Simulation summary

formula & space group & case & experiment & functional & remark & result \\
\hline
ordered In$_{0.25}$Ga$_{0.75}$Se & - & Ge incorporated on the Ga sublattice (Ge$_{Ga}$) (site 3 of 3) in a sheet, 1 out of 12 & - & vdW-DF3-opt2 & - & work function 4.67 eV \\
TaWGe & P-62m & (10-10) surface, 12.2 Å film & - & v2-sregTM & - & work function 4.65 eV \\
tetragonal Y$_2$PdGa$_7$ & P-4m2 & - & - & TM & - & DOS near E$_F$ (about ±0.4 eV) 0.313 states/eV per atom \\
ramsdellite titanium dioxide & Pnma & Mn incorporated on the Ti sublattice (Mn$_{Ti}$), 1 out of 16 & undoped TiO2 (phase not stated): band gap 3.2 eV & r2SCAN meta-GGA & - & theoretical largest energy gap near the Fermi level 2.531 eV; theoretical gap between the highest occupied and lowest unoccupied levels 2.531 eV \\
MgZnO2 & P4/nmm & (100) surface, 9.0 Å film & - & PBEsol+U & doubtful: it includes the strain energy of another functional's geometry & γ$_{surf}$ 2.08 J m-2 \\
monoclinic Ti$_2$Ta & P2$_1$/m & Hf incorporated on the Ti sublattice (Hf$_{Ti}$) (site 1 of 8), 1 out of 32 & - & DFT (PBEsol) & - & DOS near E$_F$ (about ±0.4 eV) 1.459 states/eV per atom \\
tetragonal Ti$_2$VSi$_2$ & P4/mbm & As incorporated on the Si sublattice (As$_{Si}$), 1 out of 12 & - & r2SCAN meta-GGA & - & DOS near E$_F$ (about ±0.4 eV) 0.538 states/eV per atom \\
monoclinic BaSr$_2$Mn$_2$Si$_4$O$_{14}$ & C2 & - & - & r²SCAN+rVV10 & - & maximum site-projected spin moment 3.423 μ_B \\
TaMo2CN2 & P-6m2 & - & - & SevenNet-0 (machine-learned potential) & - & incompressibility 393 GPa \\
Au3Sn2Sb & - & (110) film, about 13 Å thick (on the ordered crystal's own axes), with Si for the outermost Sn & - & DFT (PBEsol) & - & work function 4.90 eV \\
monoclinic Si$_6$CSn$_3$Ge$_2$ & C2 & - & - & r2SCAN meta-GGA & - & density ρ 4.358 g cm⁻³; average nearest-neighbor distance 2.268 Å; length of lattice vector a 12.51 Å; unit-cell edge length b 5.549 Å; cell parameter along the c axis 7.918 Å; lattice parameter β (conventional cell) 109.0 deg \\
cubic strontium aluminum niobate (Sr$_2$AlNbO$_6$) & Fm-3m & Hf incorporated on the Nb sublattice (Hf$_{Nb}$), 1 out of 4 & - & DFT (PBEsol) & - & theoretical largest energy gap near the Fermi level 3.031 eV; theoretical gap between the highest occupied and lowest unoccupied levels 0.000 eV \\